Calculated properties

TiTaCu2 [Pmmm] by revPBE => density of states within about 0.2 eV of the Fermi level 1.035 states/eV per atom, mean Fermi velocity 3.729 10⁵ m/s